Calculated properties

crystal; space group; functional; shear elastic modulus [GPa]; Young modulus [GPa]
Ba3Ti3O8; No. 2; r²SCAN+U; 83; 206
Ti4Al7B24; P6mm; r²SCAN; 133; 329
Sc2Ge2SeS4; No. 164; r²SCAN; 19; 47
RuPo2; No. 205; r²SCAN; 65; 160